Computed values

* C14H12CuN4O4 [#14]: r2SCAN+rVV10 shifted to the HSE06 gap n_∞ 1.75, optical permittivity ε_opt 3.07, RI at 589 nm 1.79, birefringence in the long-wavelength limit 0.224, double refraction for 589 nm light 0.248, Abbe coefficient 29
* RbPbInCl4 [#107]: r2SCAN+rVV10 shifted to the HSE06 gap n_∞ 1.90, optical permittivity ε_opt 3.60, RI at 589 nm 1.99, birefringence in the long-wavelength limit 0.028, double refraction for 589 nm light 0.014, Abbe coefficient 13
* zincalstibite (Zn2AlSb(OH)12): r2SCAN+rVV10 shifted to the HSE06 gap n_∞ 1.60, optical permittivity ε_opt 2.57, RI at 589 nm 1.62, birefringence in the long-wavelength limit 0.006, double refraction for 589 nm light 0.008, Abbe coefficient 67
* K2SrPbF8 [#10]: r2SCAN shifted to the HSE06 gap n_∞ 1.51, optical permittivity ε_opt 2.29, RI at 589 nm 1.53, birefringence in the long-wavelength limit 0.033, double refraction for 589 nm light 0.036, Abbe coefficient 39
* CeYCl5 [#11]: r2SCAN+U shifted to the HSE06 gap n_∞ 2.19, optical permittivity ε_opt 4.80, RI at 589 nm 1.91, birefringence in the long-wavelength limit 0.495, double refraction for 589 nm light 0.554, E_onset (direct absorption, α = 1/μm) 1.42 eV
* Na3PaF7 [#8]: r2SCAN shifted to the HSE06 gap n_∞ 1.43, optical permittivity ε_opt 2.04, RI at 589 nm 1.44, birefringence in the long-wavelength limit 0.010, double refraction for 589 nm light 0.010, Abbe coefficient 49
* La4N2Se3 [#15]: r2SCAN+rVV10 shifted to the HSE06 gap n_∞ 2.57, optical permittivity ε_opt 6.62, RI at 589 nm 2.77, birefringence in the long-wavelength limit 0.062, double refraction for 589 nm light 0.091, E_onset (direct absorption, α = 1/μm) 2.56 eV
* TlSr2RuO6 [#12]: r2SCAN shifted to the HSE06 gap n_∞ 2.45, optical permittivity ε_opt 5.99, RI at 589 nm 2.72, birefringence in the long-wavelength limit 0.039, double refraction for 589 nm light 0.080, E_onset (direct absorption, α = 1/μm) 2.34 eV
* Rb2KScI6 [#225]: r2SCAN+rVV10 shifted to the HSE06 gap n_∞ 1.85, optical permittivity ε_opt 3.44, RI at 589 nm 1.93, Abbe coefficient 15, E_onset (direct absorption, α = 1/μm) 3.71 eV, theoretical absorption onset relative to the band gap 0.19 eV
* Na4CuAuP2 [C2/m]: r2SCAN shifted to the HSE06 gap n_∞ 3.16, optical permittivity ε_opt 9.99, RI at 589 nm 2.41, birefringence in the long-wavelength limit 1.296, double refraction for 589 nm light 2.016, E_onset (direct absorption, α = 1/μm) 1.34 eV
* V2MoO8 [#12]: r2SCAN shifted to the HSE06 gap n_∞ 2.68, optical permittivity ε_opt 7.18, RI at 589 nm 3.04, birefringence in the long-wavelength limit 0.121, double refraction for 589 nm light 0.248, E_onset (direct absorption, α = 1/μm) 1.87 eV
* BaBe2VF8 [#148]: r2SCAN+U shifted to the HSE06 gap n_∞ 1.48, optical permittivity ε_opt 2.19, RI at 589 nm 1.49, birefringence in the long-wavelength limit 0.005, double refraction for 589 nm light 0.005, Abbe coefficient 100
* NaCaInBr6 [#163]: r2SCAN+rVV10 shifted to the HSE06 gap n_∞ 1.85, optical permittivity ε_opt 3.43, RI at 589 nm 1.90, birefringence in the long-wavelength limit 0.012, double refraction for 589 nm light 0.013, Abbe coefficient 24
* C11H9Cl2NO6 [#2]: r2SCAN+rVV10 shifted to the HSE06 gap n_∞ 1.90, optical permittivity ε_opt 3.61, RI at 589 nm 2.08, birefringence in the long-wavelength limit 0.578, double refraction for 589 nm light 0.676, E_onset (direct absorption, α = 1/μm) 2.31 eV
* FrMnVF6 [#74]: r2SCAN+U shifted to the HSE06 gap n_∞ 1.53, optical permittivity ε_opt 2.34, RI at 589 nm 1.54, birefringence in the long-wavelength limit 0.031, double refraction for 589 nm light 0.035, Abbe coefficient 51
* La2GeTe [#160]: r2SCAN shifted to the HSE06 gap + spin-orbit coupling n_∞ 4.78, optical permittivity ε_opt 22.8, RI at 589 nm 3.52, birefringence in the long-wavelength limit 0.724, double refraction for 589 nm light 0.294, E_onset (direct absorption, α = 1/μm) 0.25 eV